Simulation summary

At the r²SCAN ΔSCF on r²SCAN+rVV10 geometries level, an I atom (bonded to Ti, and to Hf of the surface) of intact adsorbed TiI4 on a-HfO2 functionalized with OH at 6.7 groups/nm² (coverage 0.84 × 10¹⁴ cm⁻²) (remark: not checked against measurements; one small patch, and a learned potential made the glass) shows a core-level I 3d5/2 binding-energy shift (relative to I bonded to Ti in gaseous titanium tetraiodide) of -2.71 eV, an initial-state part of the I 3d5/2 shift (relative to I bonded to Ti in gaseous titanium tetraiodide) of -1.72 eV and a final-state (screening) part of the I 3d5/2 shift (relative to I bonded to Ti in gaseous titanium tetraiodide) of -0.99 eV.